Computed values

We ran rev-vdW-DF2 on Mo(NtBu)2(NMe2)2 adsorbed on W(110), with half a layer of O in threefold hollows (2×1) (coverage 0.59 per nm², intact) and found that its min. d(N–W), adsorbate N to surface W is 2.34 Å. We ran binary-encounter-Bethe (BEB) theory on Hartree-Fock orbitals with an ωB97M-V threshold on gaseous Y(NH2)3 (name: triamidoyttrium) (remark: not checked against measurements; Hartree-Fock's electronic state may differ from DFT's) and found that its σ$_{ion}$ (total, electron impact, 70 eV) is 12.6 Å², its σ$_{ion}$ (total, electron impact, 100 eV) is 12.3 Å², its σ$_{ion}$ (total, electron impact, 200 eV) is 9.83 Å², its σ$_{ion}$ (total, electron impact, 500 eV) is 5.81 Å² and its σ$_{ion}$ (total, electron impact, 1000 eV) is 3.53 Å². We ran transition-state theory on optB88-vdW//r2SCAN+rVV10 on the reaction O-H* + AlMe2(OiPr) → O-AlMe(OiPr)* + CH4 (AlMe2(OiPr) = isopropoxodimethylaluminium) at a full inhibitor layer of bis(dimethylamino)dimethylsilane (bound by SiMe2(NMe2)2 + H* → SiC4H12N* + C2H7N; 2.1 per nm²), less one molecule per cell, on a-SiO$_2$ slab with 4.1 surface OH per nm² (1.45 nm² cell, gas at 10 Pa) (remark: not checked against measurements; one patch of a glass that a learned potential made; the reference layer relaxed to a lower form; the slab has a lower form; with estimated vibrations) and found that its common logarithm of the forward reaction rate coefficient (per second, from the adsorbed state) at 250 °C is -0.4. When interstitial-site O at the 70° asymmetric boundary joining (10 -6 -4 1) and (8 -6 -2 -9) grain surfaces in Ru (hcp) (site ranked 41 of 137 from the most stable by a learned potential, 0.99 solute atoms per nm²) is calculated with RPBE (remark: not checked against measurements; it moved off that site as it relaxed), the E$_{seg}$ relative to the most stable site in bulk Ru (negative if bound) is -1.60 eV. When PF$_3$/CoAl(110), Al/Co-terminated surface (0.91 nm² cell) is calculated with optB88-vdW//rev-vdW-DF2 (remark: not checked against measurements; a forced packing, past saturation), the E$_{ads}$ per adsorbate at 6.6 nm⁻² (average, negative = bound) is -1.13 eV. We ran HSE06 on r2SCAN geometries on an O atom (bonded to 3 In and 1 Ga; 3.52 Å from the defect) at interstitial H (charge -1; as H on metal; nearest metals Ga at 1.6 Å, Zn at 2.0 Å, Ga at 2.6 Å, Zn at 3.1 Å and In at 3.2 Å) in underdense amorphous InGaZnO$_4$ of density 5.53 g/cm³ (remark: such values missed their lab check; a learned potential made the glass; usually not the lowest form at this charge) and found that its NQCC C_Q for ¹⁷O is 2.94 MHz. When the band of the antisymmetric C-H stretch of CH2 bonded to C and Si (mixed with the antisymmetric C-H stretch of CH2 bonded to two C; one mode per cell) at the reacting site after the step Si-H* + Si(nPr)(OMe)3 → Si-Si(nPr)(OMe)2* + MeOH on (2×1)-reconstructed Si(100) surface with each dimer atom capped by a single H (1.2 nm² cell) is calculated with r2SCAN+rVV10 (remark: the product may have lower forms), the average length of the stretching bonds is 1.099 Å, the axial component of the bond's Cartesian interatomic force constant is 28.7 eV/Å² and the share of the assigned vibration in the band is 55 %. When a pair made of substitutional Hf on the Si site and substitutional C on the Si site in beta-silicon nitride (charge -1, C1 but nearly Cs symmetry, atom: the defect's C, with 3 N as neighbours) is calculated with DFT (r2SCAN), the Einstein frequency along the stiffest axis (all other atoms fixed) is 1040 1/cm, the ν̃_E (intermediate-stiffness axis, all other atoms fixed) is 852 1/cm and the ν̃_E (softest axis, all other atoms fixed) is 433 1/cm. We ran r2SCAN+rVV10//rev-vdW-DF2 on the reaction Ir(C2H4)2(Cp)* → Ir(C2H4)2* + (Cp)* on Al/Ir-terminated IrAl(110) (remark: the same calculation in rev-vdW-DF2 missed its lab check; the path may rise further; a lower path, on which other bonds change too, may exist; only an estimate, as no saddle converged) and found that its intrinsic activation energy of the surface step, from the adsorbed reactant is 1.40 eV and its TS energy vs. gas-phase reactant is 0.56 eV. When wurtzite-type AlN with zinc substituted on 12.5% and tin on 12.5% of the cation sites (stress-free, one quasi-random Al36Zn6Sn6N48 cell) is calculated with DFT (PBEsol) (remark: the same calculation in r2SCAN+rVV10 missed its lab check), the ordinary component of the high-frequency dielectric tensor, E ⊥ c is 5.25 and the high-frequency dielectric constant parallel to the c axis is 5.59. We ran PBEsol ΔSCF on r2SCAN geometries on a Ti atom (bonded to 1 O at 1.70 Å and 5 N at 2.13 to 2.47 Å; bonded to the added O; 0.3 Å outside the electrode's outer plane against the amorphous SiO2) at interstitial O (2.0 Å into the amorphous SiO2 from the electrode's outer plane) in a stack of amorphous HfO2 and amorphous SiO2 between TiN(001) electrodes with 1.7 more O per nm² (remark: atoms' shifts narrowly missed their lab check; one small model of the interface) and found that its Ti 2p core-level shift relative to the same atom in the defect-free structure is 0.53 eV, its Ti 2p chemical shift due to initial-state effects, relative to the same atom in the defect-free system is -0.02 eV and its final-state term of ΔE$_B$(Ti 2p) relative to the same atom in the defect-free model is 0.55 eV. We ran r2SCAN+rVV10 on (allyl)(cyclopentadienyl)palladium adsorbed on hydroxylated α-Al2O3(0001), with 15.3 bridging OH per nm² (coverage 0.73 per nm², intact) and found that its shortest adsorbate-surface Pd(ads)···H(surf) contact (non-bonded) is 2.70 Å, its largest change in Pd–C bond distance upon adsorption is -0.090 Å and its largest change in d(C–C) from the free to the adsorbed molecule is -0.029 Å. We ran PBE0-D3(BJ)//ωB97X-D3(BJ) on the gas-phase dissociative ionization e⁻ + GaH2(OSiMe3) → GaH(OSiMe3)⁺ (rearranged) + H + 2 e⁻ (remark: not checked against measurements) and found that its thermochemical threshold at 0 K is 9.95 eV. We ran CCSD(T)//ωB97X-D3(BJ) on the Cl⁻ + AsOCl⁺ ion-pair channel of gas-phase AsOCl$_2$ under electron impact (remark: not checked against measurements) and found that its thermochemical threshold at 0 K is 8.48 eV. When the decomposition of surface-bound CH$_3$CH(CH$_3$)NC(CH$_3$)O to surface-bound CH$_3$C(CH$_3$)NC(CH$_3$)O and hydrogen adatom on Cu(111) is calculated with r2SCAN+rVV10//rev-vdW-DF2 (remark: not checked against measurements), the reaction energy E$_{rxn}$, non-interacting separate adsorbates is 0.76 eV. We ran DFT (r2SCAN) on an O atom (bonded to 4 Zn; 3.83 Å from the defect) at an O vacancy (charge +2; the missing O was bonded to 1 Ga and 2 Zn; nearest metals Zn at 1.9 Å, Ga at 2.4 Å, Zn at 2.5 Å, Ga at 2.8 Å and Zn at 3.6 Å) in a-InGaZnO (In:Ga:Zn = 1:3:6) (remark: such values missed their lab check; a learned potential made the glass; the sign means little, as η is near 1) and found that its NQCC C_Q for ¹⁷O is -2.38 MHz and its EFG asymmetry parameter η is 0.97. We ran LAK + defect scattering theory on I on Ta's site in Ta (space group Im-3m) and found that its Δρ$_0$/c in the dilute limit is 7.58 μΩ cm per at.%. When an O atom (bonded to 3 In and 1 Ga; 3.67 Å from the defect) at interstitial H (charge -1; as H on metal; nearest metals In at 1.9 Å, In at 2.3 Å, In at 2.7 Å, In at 3.2 Å and Ga at 3.4 Å) in amorphous In-Ga-O with In:Ga = 1:1 is calculated with LAK on r2SCAN geometries (remark: such values missed their lab check; a learned potential made the glass; usually not the lowest form at this charge), the NQCC C_Q for ¹⁷O is 2.81 MHz. We ran ωB97M-V//ωB97X-D3(BJ) on dissociative electron attachment to gas-phase ScI$_2$ yielding ScI⁻ + I (remark: not checked against measurements) and found that its thermochemical threshold at 0 K is 2.31 eV. We ran PBEsol + Boltzmann transport with a constant relaxation time on intermetallic CoIn$_3$ (space group P4$_2$/mnm, tetragonal) (r2SCAN structure) (remark: the same calculation in r2SCAN missed its lab check on Hall coefficients for a constant mean free path; the mean Hall coefficient's sign depends on the scattering that is assumed) and found that its ordinary Hall effect (OHE) coefficient in a weak a-axis magnetic field at 295 K (negative for electrons) is 0.805 ×10⁻¹⁰ m³/C, its ordinary Hall coefficient R$_0$ in the low-field limit (T = 295 K, H ∥ c, negative for electrons) is -14.8 ×10⁻¹⁰ m³/C and its direction-averaged initial slope dρ_H/dB of the ordinary Hall resistivity at 295 K (negative if electron-like) is -4.39 ×10⁻¹⁰ m³/C. We ran rev-vdW-DF2 on the SiH$_3$ adlayer on the Si-terminated Mo$_5$Si$_3$(110) surface (1.01 nm² cell) and found that its φ (coverage 8.0 nm⁻²) is 4.60 eV, its mean Bader charge per adsorbate at 8.0 per nm² is -0.08 e, its φ (coverage 9.0 nm⁻²) is 4.49 eV and its mean Bader charge per adsorbate at 9.0 per nm² is -0.12 e. When wurtzite AlN with Sc on 50% of the cation sites, with the dopants filling whole columns along c (stress-free, Al24Sc24N48 cell, single domain) is calculated with DFT (PBEsol), the C$_{11}$ is 278 GPa, the C$_{12}$ is 172 GPa, the C$_{13}$ is 139 GPa, the C$_{33}$ is 99 GPa and the C$_{44}$ is 121 GPa. When an O atom (neighbours Zn at 1.91 Å (which has 3 O), Zn at 1.92 Å (5 O), Zn at 1.96 Å (5 O), Zn at 2.36 Å (4 O); 2.6 Å from the defect) at interstitial H (charge 0; as H on metal; nearest metals Zn at 1.7 Å, Zn at 1.8 Å, Zn at 2.1 Å, Zn at 3.5 Å and Ga at 3.5 Å) in a-InGaZnO (In:Ga:Zn = 2:1:3) is calculated with DFT (r2SCAN) (remark: a learned potential made the glass; the structure isn't a minimum in HSE06; this form is never the stable one in HSE06), the s-like net spin within the atom's PAW radius is 0.003 electrons and the p-electron spin moment of the atom within its PAW sphere is 0.105 electrons. When the reaction In (adatom) + Sb (top layer) → In (top layer) + Sb (adatom) (an adatom's exchange into the top layer) on clean Sb-terminated Si(001)-(2×1) (2.36 nm² cell) is calculated with transition-state theory on rev-vdW-DF2//r2SCAN+rVV10 (remark: not checked against measurements; its electronic state is in doubt), the log10 of the rate coefficient for crossing the barrier, in s⁻¹, at 400 °C is 2.2, the log10 of the rate coefficient for crossing the barrier, in s⁻¹, at 600 °C is 4.4, the log10 of the rate coefficient for crossing the barrier, in s⁻¹, at 800 °C is 5.8 and the log10 of the rate coefficient for crossing the barrier, in s⁻¹, at 1000 °C is 6.7. We ran ωB97X-D3(BJ) on gaseous BuPO3H2⁻ (doublet, anion of: butylphosphonic acid) (remark: more diffuse functions might bind the anion more; the ion is at best metastable) and found that its internuclear distance of the C–H bond is 1.103 Å, its C–C bond distance is 1.529 Å, its internuclear distance of the C–P bond is 1.804 Å, its length of the shortest P-O bond is 1.471 Å, its largest phosphorus–oxygen bond length is 1.593 Å and its internuclear distance of the O–H bond is 0.991 Å. When a free-standing 0.86 nm diameter [111] nanowire of Mo (space group Im-3m) (10 atoms per repeat) is calculated with DFT (r2SCAN) (remark: magnetic here, unlike the bulk, perhaps spuriously; functionals differ widely on its moments; another spin state competes), the max. site magnetic moment is 0.11 Bohr magnetons, the algebraically smallest magnetic moment on any atom (largest moment defined as positive) is -0.01 Bohr magnetons and the signed sum of atomic magnetic moments in the 10-atom cell is 0.60 Bohr magnetons. When the gas-phase dissociative electron attachment e⁻ + SnCl2(NEtMe) → SnCl(NEtMe)⁻ + Cl is calculated with PBE0-D3(BJ)//ωB97X-D3(BJ) (remark: not checked against measurements), the thermochemical threshold at 0 K is 1.44 eV. When the wet-etch step in which H$_2$SO$_4$ in water breaks the Si-O bond of the SiO$_2$ cluster model SiF$_3$-OSiH$_3$ (3 further explicit waters, etchant at 1 mol/L, its parts already together, an alternative to the lowest path found, associative path) is calculated with r2SCAN-D4/SMD//B3LYP-D4 (remark: this method missed its lab check), the activation free energy at 25 °C (largest rise from the reactants or any earlier minimum) is 67.8 kJ mol⁻¹. We ran hybrid DFT (HSE06) on polar orthorhombic HfO$_2$ whose cation sites are 12.5% Y and 6.25% Ti, with 3.12% of the O sites vacant to compensate (stress-free, one quasi-random Hf26Y4Ti2O62 cell, single domain, axis 1 the long one and 3 along the polarization as counted from fluorite) (remark: not checked against measurements; the polar phase is strongly distorted) and found that its d$_{33}$ is -0.8 pm/V, its d$_{31}$ is -1.8 pm/V, its d$_{32}$ is -0.6 pm/V, its d$_{15}$ is -0.1 pm/V, its d$_{24}$ is 8.1 pm/V and its d$_{33}$,f of a substrate-clamped film along the c axis is -1.44 pm/V. When free-standing hexagonal BN monolayer with one N atom replaced by In is calculated with r2SCAN+rVV10 (remark: the conduction band edge is a weakly bound state; such values missed their lab check), the (0/+) defect level below the bottom of the conduction band is 3.95 eV and the (-/0) defect level below the bottom of the conduction band is 0.98 eV. We ran r2SCAN+rVV10 on one triplet O2 molecule in amorphous HfSiO4 (at one cell's lowest site, centred 3.1 Å from the nearest atom of the undisturbed glass, closest contact O to Hf 2.78 Å, at rest) (remark: a learned potential made the glass; bonds of the glass change; the search can miss sites where the gas takes an electron or reacts) and found that its sum of the net Bader charges of the molecule's atoms is -0.02 e, its fraction of the gas-phase spin moment remaining localized on the molecule is 0.99, its internuclear distance of the molecule's bond is 1.224 Å, its largest single-atom displacement of the glass network is 0.77 Å and its strain energy of the glass network is 0.05 eV. When CH4 adsorbed on bare wurtzite ZnO(10-10) (coverage 0.75 per nm², intact) is calculated with r2SCAN+rVV10, the Bader charge on the adsorbate (net, positive for electron loss) is 0.02 e and the adsorption-induced change in vacuum level, ΔE$_{vac}$ is -0.22 eV.